DFT results

At the r²SCAN level, BiMo2S2 in P21/m shows a C11 of 117 GPa, a C12 of 48.3 GPa, a C13 of 44.1 GPa, a C22 of 177 GPa, a C23 of 38.7 GPa and a C33 of 136 GPa. At the r2SCAN+U+rVV10 level, CsMoBr₆ in C2/c shows a B/G ratio of 1.88, a longitudinal wave velocity of 2.38 km s⁻¹, a transverse sound velocity of 1.33 km s⁻¹, an average elastic wave velocity v_m of 1.48 km s⁻¹, a Debye characteristic temperature of 139 K and a glass limit of κ_lat of 0.28 W/mK. According to r2SCAN+U shifted to the HSE06 gap, KLi₂CeI₆ in R3 has a zero-frequency electronic refractive index of 1.81, an ε_∞ of 3.29, an optical constant n at 589 nm of 1.85, a birefringence Δn at long wavelengths of 0.007, an optical anisotropy Δn (589 nm) of 0.008 and a ν_d of 32. According to r²SCAN, La2Pt4Ga3Bi in P-4m2 has an atomic volume of 20.9 Å3/atom. At the r²SCAN level, Ba3CaZn4 in P4/mmm shows a position of the reflectivity dip of 630 nm and a reflectance at the local minimum of the reflection spectrum of 55 %. At the r²SCAN level, Mg₂AgGa₅ in I4/mmm shows an unscreened Drude plasma energy of 8.55 eV, a minimum unscreened plasma energy over polarizations of 8.32 eV, an energy of the lowest-lying plasmon of 13.13 eV, a plasmonic figure of merit −ε′/ε″ at 633 nm of 1.8, a solar absorptivity of the opaque material of 13 % and a luminous transmittance T_lum for a 10 nm thin film of 14 %. At the r²SCAN level, WCrIr₆ in P6̄m2 shows a magnetic polarization J of 0.14 T and a spin polarization ratio at the Fermi level of 41 %. At the r²SCAN level, BaCa₂Au₃ in Cmmm (remark: metallic, and in good metals electrons carry most of the heat) shows a B/G ratio of 2.49, a longitudinal wave velocity of 2.89 km s⁻¹, a transverse sound velocity of 1.48 km s⁻¹, an average elastic wave velocity v_m of 1.66 km s⁻¹, a Debye characteristic temperature of 166 K and a glass limit of κ_lat of 0.37 W/mK. According to r²SCAN, Rh4Zn3Ge in R-3m has an ε_1 at 633 nm of 2.1 and an absorptive part ε_2 of the complex permittivity for 633 nm light of 17. According to r²SCAN, Na₂Sc₂Bi₂O in I4/mmm has a solar absorptivity of the opaque material of 66 %, a luminous transmittance T_lum for a 10 nm thin film of 50 %, a width of the hyperbolic region of 0.00 eV and an average interband dielectric loss factor ε″ over the 800–2500 nm band of 8.5. According to r2SCAN+rVV10, NaLaIn₂Cl₆ in R3 has a hull distance of 74 meV per atom, a cohesive energy of 3.76 eV atom⁻¹ and a density ρ of 3.31 g/cm3. According to r²SCAN, YGa2 in Imma has an imaginary part of the dielectric constant due to interband transitions at 0.5 eV of 55, an imaginary part of the dielectric constant due to interband transitions at 0.75 eV of 37, an imaginary part of the dielectric constant due to interband transitions at 1 eV of 29, an imaginary part of the dielectric constant due to interband transitions at 1.25 eV of 23, an imaginary part of the dielectric constant due to interband transitions at 1.5 eV of 21 and an imaginary part of the dielectric constant due to interband transitions at 2 eV of 21. At the r²SCAN level, ScPaV₂O₈ in I4̄ shows a 3d-projected electron count per V site in the occupied bands of 3.0, an occupied V 3d band center relative to the valence band maximum of -4.45 eV, a 2p-projected electron count per O site in the occupied bands of 4.8 and an occupied O 2p band center relative to the valence band maximum of -4.82 eV. According to r2SCAN+U, Rb₄CoSi₂O₇ in P1̄ has a m(Co) of 2.54 μB. According to r2SCAN+U, La2CoTi3O10 in I-4m2 has a hull distance of 49 meV per atom and a density ρ of 5.35 g/cm3. At the r²SCAN level, CaMg₇ in P6̄m2 shows a calcium 3d density of states at the Fermi energy per eV per calcium atom of 0.83.